Simulation summary

[r2SCAN on HSE06 geometries] wurtzite aluminum nitride (space group P63mc, no. 186), Hg substitutional on Al, charge +1, spin 1, about Cs symmetry, nucleus: Al with 4 N at 1.88 to 1.90 Å, 1.9 Å from the atom with the most spin, mean of 2 alike (remark: the isotropic part lacks core polarization): isotropic ²⁷Al hyperfine coupling a = -9.27 MHz, axial ²⁷Al hyperfine coupling b (A∥ = a + 2b) = 0.29 MHz